DFT results

| crystal | space group | functional | out-of-plane (c-axis) ρλ product [10⁻¹⁶ Ω m²] | Poisson's ratio from the Hill-averaged bulk and shear moduli | longitudinal sound speed in the polycrystalline material [km/s] | shear sound speed (polycrystalline) [km/s] | Debye characteristic temperature from elastic data [K] |
|---|---|---|---|---|---|---|---|
| NbWSi$_{4}$ | P4/mmm | GGA-PBEsol | 55.33 | 0.178 | 7.472 | 4.676 | 638.1 |